{"formula": "PbSe (lead selenide)", "case": "2D slab, parallel bilayer, Pb-on-Se stacking", "xc": "rev-vdW-DF2", "remark": "doubtful", "ionization energy [eV]": 6.43}
{"formula": "ordered In0.5Ga0.5S", "case": "2D slab, bilayer, parallel stacking, S over S", "xc": "r2SCAN+D3(BJ)", "remark": "doubtful", "ionization energy [eV]": 6.01}
{"formula": "ordered HfNI0.5Br0.5", "case": "2D slab, 2L, θ = 180°, I atop Hf", "xc": "HSE06@PBE", "remark": "doubtful", "ionization energy [eV]": 5.83}
{"formula": "GaSe (gallium selenide)", "case": "2D slab, untwisted bilayer, Se facing a hollow of the other layer", "xc": "PBE+D3(BJ)", "ionization energy [eV]": 5.46}
{"formula": "Tl2O (thallium(I) oxide)", "case": "2D slab, bilayer, parallel stacking, Tl over Tl", "xc": "r2SCAN", "ionization energy [eV]": 4.83}
{"formula": "WTe2 (tungsten ditelluride)", "case": "2D slab, parallel bilayer, Te-on-W stacking", "xc": "SCAN", "remark": "doubtful", "ionization energy [eV]": 4.78}
{"formula": "ordered In0.5Ga0.5Se", "case": "2D slab, 180°-twisted bilayer with Se in the hollow position", "xc": "PBE+D3(BJ)+SOC", "remark": "doubtful", "ionization energy [eV]": 5.28}
{"formula": "Cd2AsBr", "case": "2D slab, bilayer, parallel stacking, Cd over Cd", "xc": "HSE06", "remark": "doubtful", "ionization energy [eV]": 4.88}